With optB88-vdW//r²SCAN+rVV10, we obtain for the reaction C5H10F3OSi* + H* → C5H11F3OSi at a full inhibitor layer of (dimethylamino)dimethyl(3,3,3-trifluoropropyl)silane (bound by SiMe2(C2H4CF3)(NMe2) + H* → SiC5H10F3* + C2H7N; 0.7 per nm²) on methyl-functionalized amorphous SiO<sub>2</sub> (model of SiOCH) with 2.8 Si-CH<sub>3</sub>/nm² and 1.4 OH/nm² (in-plane cell area 1.45 nm²) (remark: r2SCAN+rVV10 missed its lab check on layers' densities and losses; a higher saddle may lie on the way; from a constrained structure, not a true saddle; one patch of a glass that a learned potential made; the saddle may be that of another motion; the slab may have a lower form) an activation energy E<sub>a</sub> of 5.90 eV.
Calculations on the reaction C4H12NSi* + H2O → C4H13NOSi + H* at a full inhibitor layer of bis(dimethylamino)dimethylsilane (bound by SiMe2(NMe2)2 → SiC4H12N* + C2H6N*; 1.3 per nm²) on bare W(110) surface (in-plane cell area 1.48 nm²) with RPBE//r²SCAN+rVV10 (remark: r2SCAN+rVV10 missed its lab check on layers' densities and losses) yield an activation energy from the adsorbed state of 0.31 eV, an energy of the transition state with respect to the separated reactants of 0.81 eV, a largest local barrier along the path, from an on-path minimum of 0.48 eV, a reaction energy from the separated reactants to the adsorbed products of -0.17 eV, a net reaction energy with reactants and products at infinite separation of -1.00 eV and a desorption energy E<sub>des</sub> of the gas-phase product of -0.83 eV.
Calculations on the reaction O-H* + MoO2Cl2 → O-MoO2Cl* + HCl on amorphous WO<sub>3</sub> with 4.1 OH/nm² (model of the native oxide on W) (in-plane cell area 1.46 nm²) with ωB97M-V//r²SCAN+rVV10 (remark: r2SCAN+rVV10 missed its lab check on barriers; a lower path may exist; one patch of a glass that a learned potential made; other bonds change too) yield an activation energy from the adsorbed state of 0.62 eV and an energy of the transition state with respect to the separated reactants of -0.21 eV.
With rev-vdW-DF2//r²SCAN+rVV10, we obtain for the etch step H2O2(g) → H2O (near the surface, with no covalent bond to it) + O (on its neighbour Si), with the surface's Si-Si parted (the first reaction of H2O2 near the C-Si dimer bond of (*Si)2(*SiH)CH; C in place of the reacting Si atom) on Si(100)-(2×1), with one H on each dimer atom (1.18 nm² cell) (remark: r2SCAN+rVV10 missed its lab check on barriers; another bond may react more easily) an activation barrier relative to the adsorbed state of 0.42 eV, an E<sub>TS</sub> − E<sub>separated</sub> reactants of 0.07 eV, an energy barrier for the back reaction of 2.24 eV and a highest overall barrier between any state and a later state on the energy profile of 0.42 eV.
Calculations on the ligand transfer F* + SiHCl(CH3)2 → Cl* + SiHF(CH3)2, which hands Cl to a top La atom (originally bonded to 9 F) on (0001) facet of LaF<sub>3</sub> (1.33 nm² slab cell) with rev-vdW-DF2//r²SCAN+rVV10 (remark: r2SCAN+rVV10 missed its lab check on barriers) yield an activation barrier relative to the adsorbed state of 0.61 eV, an E<sub>TS</sub> − E<sub>separated</sub> reactants of 0.13 eV and an activation energy of the reverse reaction, measured from the adsorbed products of 0.21 eV.
With r²SCAN+rVV10, we obtain for the reaction OH* + aniline → NHPh* + H2O on a-HfO<sub>2</sub> with a surface OH coverage of 6.7 per nm² (in-plane cell area 1.19 nm²) (remark: this method missed its lab check on barriers; one patch of a glass that a learned potential made) an activation energy from the adsorbed state of 1.07 eV and an energy of the transition state with respect to the separated reactants of -0.33 eV.
Calculations on the reaction O-H* + WCl5 → O-WCl4* + HCl (first ligand exchange) on OH-terminated α-Al<sub>2</sub>O<sub>3</sub>(0001) with a bridging-OH coverage of 15.3 per nm² (in-plane supercell area 1.37 nm²) with r²SCAN+rVV10 (remark: this method missed its lab check on barriers; the saddle covers only part of the step) yield an activation barrier relative to the adsorbed state of 0.16 eV, an E<sub>TS</sub> − E(separated reactants) of -1.35 eV and an overall barrier height, largest energy difference between any state and a later, higher one, counting desorption of 0.89 eV.
With r²SCAN+rVV10, we obtain for the reaction Ge2H6 → GeH2* + H* + GeH3* (in which further bonds part too) on Si<sub>0.5</sub>Ge<sub>0.5</sub>(100)-p(2×2) (bare surface, buckled dimers) (in-plane cell area 1.22 nm²) (remark: this method missed its lab check on barriers; a lower path may exist; one random arrangement of the alloy) an activation energy from the adsorbed state of 0.65 eV and an energy of the transition state with respect to the separated reactants of -0.06 eV.
Calculations on the reaction MoO2Cl2 → MoO2Cl2* (between the inhibitors) at a full inhibitor layer of pivalic acid (bound by tBuCOOH → C5H9O2* + ½ H2; 3.9 per nm²), less one molecule per cell, on bare TiN(100) (1.78 nm² cell) with rev-vdW-DF2//r²SCAN+rVV10 (remark: not checked against measurements; the adsorbed precursor is ionized, so this holds only at about one per cell; the top may be a constrained point on the way into the layer) yield an activation energy from the adsorbed state of 0.57 eV.
With RPBE//r²SCAN+rVV10, we obtain for the reaction Hacac → C5H7O2* + H* (by C-H scission; Hacac = acetylacetone (enol)) on disordered RuO<sub>2</sub> on Ru(0001) with an OH density of 3.8 nm⁻² (ruthenium native-oxide model) (in-plane cell area 1.57 nm²) (remark: r2SCAN+rVV10 missed its lab check on barriers; a structure isn't fully relaxed; its electronic state is in doubt; one patch of a glass that a learned potential made; the path was followed in a higher electronic state) an activation energy from the adsorbed state of 1.00 eV and an energy of the transition state with respect to the separated reactants of 1.66 eV.
Calculations on the reaction B-C + H2 → B-H + H-C of one molecule with one B-C bond in H-containing amorphous SiBCN (8 at.% H, simulated as Si<sub>28</sub>B<sub>24</sub>N<sub>54</sub>C<sub>8</sub>H<sub>10</sub>) (at the bond with the lowest TS energy found) with r²SCAN on r²SCAN+rVV10 geometries (remark: barely checked against measurements; the glass is a bond-switching model; this glass's gap and easiest reactions may be those of defects; probably about 0.2 eV too low, to judge by coupled cluster on molecules) yield an activation energy relative to the molecule's lowest-energy state next to the bond of 0.60 eV.
With optB88-vdW//r²SCAN+rVV10, we obtain for the reaction N-H* + SiH(NMe2)3 → N-SiH(NMe2)2* + HNMe2 (SiH(NMe2)3 = tris(dimethylamino)silane) on a-Si<sub>3</sub>N<sub>4</sub> with an areal density of 4.3 per nm² for NH<sub>2</sub> and 4.3 per nm² for NH (in-plane cell area 1.16 nm²) (remark: r2SCAN+rVV10 missed its lab check on barriers; its edge-sharing tetrahedra may be unusually reactive; one patch of a glass that a learned potential made; the adsorbed and transition states count from slightly different forms of the surface; the slab has a lower form) an activation energy from the adsorbed state of 1.30 eV.
Calculations on the ligand transfer O* + SF4 → O-SF3* + F*, which hands F to a top Zn atom (originally bonded to 3 O) on bare wurtzite ZnO(10-10) (1.34 nm² cell) with r²SCAN+rVV10 (remark: not checked against measurements) yield an activation barrier relative to the adsorbed state of 0.07 eV, an E<sub>TS</sub> − E<sub>separated</sub> reactants of -1.42 eV, an energy barrier for the back reaction of 0.05 eV and a highest overall barrier between any state and a later state on the energy profile of 0.07 eV.
Calculations on the reaction Ru(EtCp)2 → Ru(EtCp)* + EtCp* (Ru(EtCp)2 = bis(ethylcyclopentadienyl)ruthenium) on Cu2O(100) with 5.6 bridging OH per nm² (a model of copper's native oxide) (1.43 nm² cell) with HSE06-D3(BJ)//r²SCAN+rVV10 (remark: r2SCAN+rVV10 missed its lab check on barriers; the saddle may be that of another motion) yield an activation energy from the adsorbed state of 3.64 eV and an energy of the transition state with respect to the separated reactants of 2.39 eV.
With rev-vdW-DF2//r²SCAN+rVV10, we obtain for the reaction O-[C3H9Si]* + Ru(EtCp)2 → O-Ru(EtCp)* + [C3H9Si]EtCp (Ru(EtCp)2 = bis(ethylcyclopentadienyl)ruthenium) at a full inhibitor layer of (dimethylamino)trimethylsilane (bound by SiMe3(NMe2) + H* → SiC3H9* + C2H7N; 3.9 per nm²) on a-Ta<sub>2</sub>O<sub>5</sub> with a surface OH coverage of 4.7 per nm² (in-plane cell area 1.27 nm²) (remark: not checked against measurements; crowded by its periodic images; from a constrained structure, not a true saddle; one patch of a glass that a learned potential made; the slab has a lower form) an activation energy from the adsorbed state of 6.61 eV.
With optB88-vdW//r²SCAN+rVV10, we obtain for the reaction Hf(NMe2)4 → C8H23HfN4* + H* (by C-H scission; Hf(NMe2)4 = tetrakis(dimethylamido)hafnium) at a full inhibitor layer of CF3COOH (bound by CF3COOH → C2O2F3* + ½ H2; 6.1 per nm²) on bare Cu(111) surface (in-plane cell area 1.48 nm²) (remark: not checked against measurements; a higher saddle may lie on the way; a surface atom is drawn up, over an unknown barrier; an unconfirmed saddle; the adsorbed precursor is ionized, so this holds only at about one per cell; the inhibitors move aside, over an unknown barrier) an activation energy from the adsorbed state of 3.04 eV.
With HSE06-D3(BJ)//r²SCAN+rVV10, we obtain for the reaction SnCl4(g) + H* → SnCl3* + HCl(g) (exchange with a surface group; the two bonds swap partners) at a surface Ge atom on H-covered Ge(110) (1.36 nm² cell) (remark: not checked against measurements) an activation barrier relative to the adsorbed state of 1.54 eV, an E<sub>TS</sub> − E(separated reactants) of 1.05 eV, a reverse reaction barrier relative to the adsorbed product state of 1.91 eV and an overall barrier height, largest energy difference between any state and a later, higher one, counting desorption of 1.54 eV.
Calculations on the reaction Ga-O + H2 → Ga-H + H-O of one molecule with one Ga-O bond in amorphous InGaZnO4 (at one 1.89 Å bond picked for a low transition state, with the attacked Ga bonded to 5 O, and the leaving O to 2 Ga and 1 Zn at angles of 96° and 149° to the bond) with PBE0-D3(BJ) on r²SCAN+rVV10 geometries (remark: barely checked against measurements; a learned potential made the glass; other bonds change too; probably about 0.2 eV too low, to judge by coupled cluster on molecules; the search is unsure in glasses with a metal; reducing the cations instead may be far more favourable; includes the molecule's move from another atom, where it may react more easily; the attacked bond doesn't fully break) yield an activation energy relative to the molecule's lowest-energy state next to the bond of 0.13 eV.
With r²SCAN+rVV10, we obtain for the ligand transfer F* + HCl → Cl* + HF, which hands Cl to the added Zr atom (originally bonded to 6 F) on β-ZrF4(100) with one added ZrF4 unit (1.54 nm² cell) (remark: this method missed its lab check on barriers; the saddle may be that of another motion) an activation barrier relative to the adsorbed state of 0.22 eV, an E<sub>TS</sub> − E<sub>separated</sub> reactants of -0.36 eV, an activation energy of the reverse reaction, measured from the adsorbed products of 0.44 eV and a maximum energy climb along the path through desorption, from any state to a later one of 1.18 eV.
Calculations on the reaction Si-N + NH3 → Si-NH2 + H-N of one molecule with one Si-N bond in amorphous SiOCN with 11% H (modelled as Si40O40N18C10H14) (at the bond with the lowest transition state found) with PBE0-D3(BJ) on r²SCAN+rVV10 geometries (remark: barely checked against measurements; the glass is a bond-switching model; probably about 0.2 eV too low, to judge by coupled cluster on molecules; includes the molecule's move from another atom, where it may react more easily) yield an activation energy relative to the molecule's lowest-energy state next to the bond of 0.73 eV.
With r²SCAN+rVV10, we obtain for the reaction Si-O + NH3 → Si-NH2 + H-O of one molecule with one Si-O bond in amorphous Si4O5N2 (at the bond with the lowest transition state found) (remark: barely checked against measurements; a learned potential made the glass; probably about 0.2 eV too low, to judge by coupled cluster on molecules) an activation energy relative to the molecule's lowest-energy state next to the bond of 0.59 eV.
Calculations on the reaction O-Sn(NMe2)3* + H2O → O-Sn(NMe2)2(OH)* + HNMe2 (co-reactant's ligand exchange; following O-H* + Sn(NMe2)4 → O-Sn(NMe2)3* + HNMe2; the grafted Sn is bonded to one O and one OH of the surface) on hydroxylated rutile SnO2(110), with 4.7 terminal OH and 4.7 bridging OH per nm² (1.29 nm² cell) with r²SCAN+rVV10 (remark: this method missed its lab check on barriers; a barrierless path may exist; a lower path may exist; sensitive to the slab's thickness) yield an activation barrier relative to the adsorbed state of 0.88 eV, an E<sub>TS</sub> − E(separated reactants) of 0.06 eV and a reverse reaction barrier relative to the adsorbed product state of 0.50 eV.
Calculations on the reaction RuCpEt(CO)2 → C9H9O2Ru* + H* (by C-H scission; RuCpEt(CO)2 = dicarbonyl(cyclopentadienyl)(ethyl)ruthenium) on bare Pt(111) surface (in-plane cell area 1.07 nm²) with optB88-vdW//r²SCAN+rVV10 (remark: r2SCAN+rVV10 missed its lab check on barriers; its electronic state is in doubt) yield an activation energy from the adsorbed state of 0.76 eV and an energy of the transition state with respect to the separated reactants of -1.41 eV.
Calculations on the etch step *Zn + *SH + HBr(g) → *Zn-Br + H2S(g) (HBr turning SH into H2S) on zinc-blende ZnS(110), with one H2S for each top Zn, a third of them split into SH and H (1.22 nm² slab cell) with ωB97M-V//r²SCAN+rVV10 (remark: not checked against measurements; a barrierless path may exist; the reference surface relaxed to a lower form; the saddle covers only part of the step) yield an E<sub>TS</sub> − E<sub>intermediate</sub> of 0.26 eV and an E<sub>TS</sub> − E<sub>separated</sub> reactants of -0.05 eV.